First-principles data

compound; space group; system; functional; remark; result
Cd2Zn2S3Se; P3m1; +1.5% biaxial strain in the (0001) plane; Stillinger-Weber (force field); -; "strain energy per atom 4.637 meV per atom; mean in-plane stress (negative in compression) 2.120 GPa"
GeSi3O8; Cmmm; +0.8% biaxial strain in the (001) plane; PET-OMAD-S+D3(BJ) (machine-learned potential); -; "strain energy per atom 1.564 meV per atom; mean in-plane stress (negative in compression) 3.763 GPa"
double perovskite MgMoO6Sr2; #87; +2.4% uniaxial strain along [100], other dimensions held; GGA-PBEsol; -; "strain energy per atom 4.985 meV per atom; uniaxial stress (tension positive) 5.341 GPa"
CrInO3; #33; +2.4% biaxial strain in the (100) plane, other dimensions held; MACE-MPA-0 (machine-learned potential); -; "strain energy per atom 14.95 meV per atom; mean in-plane stress (negative in compression) 8.536 GPa"
HfO4Zr; #65; +3% uniaxial strain along [100], other dimensions held; PET-MAD-S 1.6 (machine-learned potential); -; "strain energy per atom 14.55 meV per atom; uniaxial stress (tension positive) 11.82 GPa"
BaHf2O6Sr; #123; +0.8% biaxial strain in the (110) plane; CHGNet 0.3.0 (machine-learned potential); -; "strain energy per atom 1.578 meV per atom; mean in-plane stress (negative in compression) 2.135 GPa"
GaS; P-6m2; -1.5% biaxial strain in the (0001) plane; PBE+D3(BJ); -; "strain energy per atom 4.543 meV per atom; mean in-plane stress (negative in compression) -2.157 GPa"
Br4CdHg; -; isolated sheet, +1.6% uniaxial strain in its plane, at right angles to a shortest lattice vector; GGA-PBE; -; "strain energy per atom 0.463 meV per atom; 2D uniaxial stress σ (positive in tension) 0.235 N/m"
SnPbGe2; Pmm2; -2.4% biaxial strain in the (100) plane; GGA-PBEsol; doubtful; strain energy per atom 7.630 meV per atom
HfS4Ti; #164; +2% biaxial strain in the (0001) plane; PET-OMat-S+D3(BJ) (machine-learned potential); -; "strain energy per atom 7.703 meV per atom; mean in-plane stress (negative in compression) 3.052 GPa"
N3NbTiV; #156; -1.6% biaxial strain in the (11-20) plane; CHGNet 0.3.0 (machine-learned potential); -; "strain energy per atom 5.714 meV per atom; mean in-plane stress (negative in compression) -5.579 GPa"
CN3Ti8; #21; +1% biaxial strain in the (001) plane; PET-MAD-S 1.6 (machine-learned potential); -; "strain energy per atom 2.399 meV per atom; mean in-plane stress (negative in compression) 3.033 GPa"